Computed values

Task: estimate the rVV10 result for rhombohedral Ag-Sn compound Ag5Sn (R32, #155) ((10-10) in-plane biaxial strain of +1.2%).
Answer: theoretical band gap Eg 0.00 eV